With PBEsol, we obtain for tetragonal SnCs2BrClI4 [I4mm] (-1.5% biaxial strain parallel to (001)) a strain energy of 1.220 meV/atom and a ⟨σ∥⟩ (tension positive) of -0.323 GPa. With PBE, we obtain for monoclinic Pb6S5Se [C2/m] a computed Eg^dir of 0.292 eV.